Computed values

Hf₆Ni₁₆Si₇ [No. 225] by r2SCAN meta-GGA -> incompressibility 215 GPa